At the r2SCAN level, TiNb2Co6Ga3 [Immm] shows a density of states within about 0.4 eV of the Fermi level of 0.360 states/eV per atom, a spin polarisation near the Fermi level of 67.23 %, a highest zone-centre vibration of the computed cell of 280.6 cm⁻¹, a largest spin moment on one atom of 1.059 μB and an energy of mixing from TiCo2Ga and NbCo2Ga in the Fm-3m structure of 3.697 meV/atom.
According to r2SCAN+SOC, RuGe2 [I4/mcm] has a density of states within about 0.4 eV of the Fermi level of 0.497 states/eV per atom.
At the HSE06 level, TaCo3Al2 [P4/mmm] shows a density of states within about 0.4 eV of the Fermi level of 0.336 states/eV per atom and a highest zone-centre vibration of the computed cell of 414.3 cm⁻¹.
At the rMS-RPBEl level, LuScTi4Co6 [I4/mmm] shows a density of states within about 0.4 eV of the Fermi level of 0.475 states/eV per atom, a spin polarisation near the Fermi level of 57.08 % and a largest spin moment on one atom of 1.195 μB.
According to HSE06, Ta2Si (ditantalum silicide) [P-3m1] has a density of states within about 0.4 eV of the Fermi level of 0.320 states/eV per atom and a highest zone-centre vibration of the computed cell of 439.5 cm⁻¹.
At the PBEsol level, Cs2RuBr2Cl4 [I4/mmm] shows a density of states within about 0.4 eV of the Fermi level of 0.459 states/eV per atom, a spin polarisation near the Fermi level of -89.92 %, a shear modulus (Hill average) of 6.22 GPa, a Young's modulus (Hill average) of 15.87 GPa, a highest zone-centre vibration of the computed cell of 318.8 cm⁻¹ and a largest spin moment on one atom of 1.303 μB.
According to PBEsol, HfNb3Si2C6 [P3m1] has a density of states within about 0.4 eV of the Fermi level of 0.400 states/eV per atom, a shear modulus (Hill average) of 66.02 GPa, a Young's modulus (Hill average) of 177.8 GPa, an elastic constant C11 of 319.6 GPa, an elastic constant C12 of 120.3 GPa and an elastic constant C13 of 132.3 GPa.
According to WC, ZrCuNi3Ga [R3m] has a density of states within about 0.4 eV of the Fermi level of 0.718 states/eV per atom.
At the LDA level, Pt3Ag2 [C2/m] shows a density of states within about 0.4 eV of the Fermi level of 0.791 states/eV per atom.
At the PBEsol level, FePb2 [Fmmm] shows a density of states within about 0.4 eV of the Fermi level of 0.791 states/eV per atom and a largest spin moment on one atom of 2.385 μB.
According to r2SCAN+SOC, Y6C2NO3 [C2/m] (at 4 GPa) has a density of states within about 0.4 eV of the Fermi level of 0.131 states/eV per atom.
At the PBEsol level, Ca3CdRu2Zn6 [R3m] shows a density of states within about 0.4 eV of the Fermi level of 0.434 states/eV per atom, a shear modulus (Hill average) of 37.47 GPa, a Young's modulus (Hill average) of 98.09 GPa, a highest zone-centre vibration of the computed cell of 241.0 cm⁻¹, an energy of mixing from Ca2RuZn3 and Cd2RuZn3 in the R-3m structure of -31.77 meV/atom and a Poisson's ratio (Hill average) of 0.309.
At the MS2 level, TaZrVN3 [P3] shows a density of states within about 0.4 eV of the Fermi level of 0.335 states/eV per atom.
At the HSE06 level, La6As3P [Cm] shows a density of states within about 0.4 eV of the Fermi level of 0.553 states/eV per atom and an energy of mixing from La3P2 and La3As2 in the P-3m1 structure of 1.688 meV/atom.
According to LDA+U, Ti4O [Pm-3m] has a density of states within about 0.4 eV of the Fermi level of 0.728 states/eV per atom.
At the PBEsol level, LuRu [Pm-3m] shows a density of states within about 0.4 eV of the Fermi level of 1.001 states/eV per atom, a shear modulus (Hill average) of 58.20 GPa, a Young's modulus (Hill average) of 153.5 GPa, an elastic constant C11 of 233.6 GPa, an elastic constant C12 of 94.61 GPa and an elastic constant C44 of 51.69 GPa.
According to r2SCAN, Zr2Ti3MoC6 [P4/mmm] has a density of states within about 0.4 eV of the Fermi level of 0.314 states/eV per atom.
At the WC level, SnCd5Se5Te [P3m1] (on the lattice of SnGe5Se5Te) shows a density of states within about 0.4 eV of the Fermi level of 0.172 states/eV per atom.
At the PBEsol level, Lu2CuO4 [Cmce] (on the lattice of La2CuO4) shows a density of states within about 0.4 eV of the Fermi level of 0.198 states/eV per atom.
At the PBEsol level, NbWO4 [P-42_1m] shows a density of states within about 0.4 eV of the Fermi level of 0.384 states/eV per atom, a shear modulus (Hill average) of 119.4 GPa, a Young's modulus (Hill average) of 312.1 GPa, an elastic constant C11 of 387.5 GPa, an elastic constant C12 of 288.1 GPa and an elastic constant C13 of 173.3 GPa.
According to r2SCAN+D4, Ag6BiSb [Pmm2] has a density of states within about 0.4 eV of the Fermi level of 0.244 states/eV per atom.
According to MGGAC, MnAsSe4 [P-1] has a density of states within about 0.4 eV of the Fermi level of 0.261 states/eV per atom, a spin polarisation near the Fermi level of 6.95 % and a largest spin moment on one atom of 3.236 μB.
At the optPBE-vdW level, BeZnPb2Sb2As2 [P1] shows a density of states within about 0.4 eV of the Fermi level of 0.210 states/eV per atom.
According to r2SCAN, Y3LuZn2In2 [P-4m2] has a density of states within about 0.4 eV of the Fermi level of 0.600 states/eV per atom, a shear modulus (Hill average) of 35.88 GPa, a Young's modulus (Hill average) of 91.15 GPa, a highest zone-centre vibration of the computed cell of 190.3 cm⁻¹, an energy of mixing from Y2ZnIn and Lu2ZnIn in the Fm-3m structure of 2.425 meV/atom and a Poisson's ratio (Hill average) of 0.270.
According to PBEsol, MgPt3S8 [R-3m] has a density of states within about 0.4 eV of the Fermi level of 0.415 states/eV per atom.
At the SCAN level, Sr2Au3Ga [Pmm2] shows a density of states within about 0.4 eV of the Fermi level of 0.496 states/eV per atom.
At the LDA level, V2TeSe3 [P-3m1] shows a density of states within about 0.4 eV of the Fermi level of 0.756 states/eV per atom, a spin polarisation near the Fermi level of 21.18 % and a largest spin moment on one atom of 1.170 μB.
According to r2SCAN+SOC, LaCuGa [Imm2] has a density of states within about 0.4 eV of the Fermi level of 0.531 states/eV per atom.
At the HSE06 level, CuAgIn [Cc] shows a density of states within about 0.4 eV of the Fermi level of 0.176 states/eV per atom and a highest zone-centre vibration of the computed cell of 200.7 cm⁻¹.
At the LDA level, Cr2InB2 [Cmmm] shows a density of states within about 0.4 eV of the Fermi level of 0.715 states/eV per atom.
At the HSE06 level, Nb5TaC3N3 [P3m1] shows a density of states within about 0.4 eV of the Fermi level of 0.328 states/eV per atom.
At the r2SCAN level, MoAu5 [C2/m] shows a density of states within about 0.4 eV of the Fermi level of 0.478 states/eV per atom, a spin polarisation near the Fermi level of 18.97 %, a highest zone-centre vibration of the computed cell of 184.5 cm⁻¹ and a largest spin moment on one atom of 1.262 μB.